Calculated properties

PET-OMat-S+D3(BJ) (machine-learned potential) predicts that tetragonal Cu2PbTiSe4 (I-4, No. 82) has an average volume per atom of 24.5 Å^3/atom. r²SCAN predicts that KBiHf2O6 (Pmm2) (-1.5% uniaxial strain along [010]) has a distance from Hf to its farthest first-shell neighbor of 2.190 Å and an average lateral strain of 0.422 %. WC predicts that trigonal Ga2AlN3 (P3m1, No. 156) (P3m1 order with 17% unlike pairs) has an average volume per atom of 11.2 Å^3/atom. PET-OMat-S (machine-learned potential) predicts that rhombohedral YAlN2 (R-3m, No. 166) (on the lattice of ScAlN2) has a lowest optical-branch frequency at the BZ center (negative for an imaginary mode) of 219.5 cm^-1.